Calculated properties

compound	symmetry	system	theory	volume [Å³ per atom]
WMoGe2Si2	C2/m	+0.75% biaxial strain in the (010) plane	DFT (PBEsol)	14.3